Computed values

When α-silicon nitride (biaxially strained by +1.5% in the (0001) plane) is calculated with GGA-PBE (remark: doubtful), the hole mass (harmonic mean over directions) is 1.332 m_e and the energy relative to the unstrained cell is 6.828 meV/atom.
We ran DFT-LDA on PbSi5C3Ge3 (space group No. 156) (pressurized to 4 GPa) (remark: doubtful) and found that its density of states within about 0.4 eV of the Fermi level is 0.279 states/eV per atom.
We ran MS2 on RuCoNiSi6 (space group No. 44) (pressurized to 16 GPa) and found that its calculated band gap is 0.0 eV.
When Sc2InN3 (space group No. 123) (+3% strain applied along the [001] axis) is calculated with r²SCAN, the lowest optical phonon at the zone centre (negative if imaginary) is 92.78 cm⁻¹.
When Y2BiO2 (space group No. 139) (biaxially strained by -0.75% in the (001) plane) is calculated with PET-OMAD-S (machine-learned potential) (remark: without LO-TO splitting), the top optical phonon is 541 cm-1.
When BiFe2AlO6 (space group R3) is calculated with HSE, the calculated smallest direct gap is 2.683 eV and the largest spin moment on one atom is 4.131 μB.
When filled skutterudite CeRu4P12 (pressurized to 2 GPa) is calculated with MACE-MPA-0 (machine-learned potential), the volume is 15 Å³/atom.
When hafnium pentatelluride (space group No. 63) (+2% equibiaxial strain in (010), other strain components zero) is calculated with PBE+D3(BJ), the mean distance to the nearest neighbour is 2.894 Å, the shortest distance from Te to its first shell of neighbours is 2.779 Å and the longest distance from Te to its first shell of neighbours is 3.571 Å.